## titanium carbide Ti₄C₃ (C2/m)
r²SCAN results
mean first-shell distance at the Ti site: 2.145 Å